Compound & Symmetry & System & Method & E$_g$ (r²SCAN+G₀W₀+SOC) [eV] & Energy separation between spin-up and spin-down conduction band minima from single-shot GW on r2SCAN with SOC [eV] & Spin-orbit-corrected offset of the lowest empty d level above E$_C$ in single-shot GW starting from r2SCAN [eV] \\
\hline
calcite-type ferric borate & - & start: r²SCAN & spin-polarised G0W0 from r2SCAN (with PBEsol+U's spin-orbit coupling added) & 3.26 & 0.00 & 0.00 \\
AgCoF3 & R-3c & start: r²SCAN & spin-polarised G0W0 from r2SCAN (with PBEsol+U's spin-orbit coupling added) & 3.17 & 0.00 & 2.31 \\
KNiCrF$_6$ & F-43m, no. 216 & start: r²SCAN & spin-polarised G0W0 from r2SCAN (with PBE+U's spin-orbit coupling added) & 5.81 & 0.76 & 0.00 \\
chromium antimonate (CrSbO$_4$) & I4$_1$md, no. 109 & start: r²SCAN & spin-polarised G0W0 from r2SCAN (with PBE+U's spin-orbit coupling added) & 2.22 & 0.00 & 1.33 \\